Calculations on the oxygen-sulfur pair (O_C–S_C) in diamond (C) (charge +1, spin 1/2, about Cs symmetry, nucleus: C with 4 C at 1.53 to 1.55 Å, 2.33 Å from the atom with the most spin, mean of 2 alike) with HSE06 yield an isotropic ¹³C hyperfine coupling a of 44.1 MHz, an axial ¹³C hyperfine coupling b (A∥ = a + 2b) of 4.72 MHz, a net spin on the atom (in its Voronoi cell) of 0.041 electrons, a net s spin on the atom (in its PAW sphere) of 0.006 electrons and a net p spin on the atom (in its PAW sphere) of 0.022 electrons.

Calculations on a beryllium-on-carbon substitution (Be_C) in 4H-SiC (4H polytype, charge -1, spin 1/2, on the quasi-cubic site of C, about Cs symmetry, nucleus: C with 4 Si at 1.86 to 1.90 Å, 3.19 Å from the atom with the most spin, mean of 2 alike) with r2SCAN on HSE06 geometries (remark: in a test radical the isotropic part was over 25% off the all-electron value) yield an isotropic ¹³C hyperfine coupling a of 4.28 MHz and an axial ¹³C hyperfine coupling b (A∥ = a + 2b) of 1.88 MHz.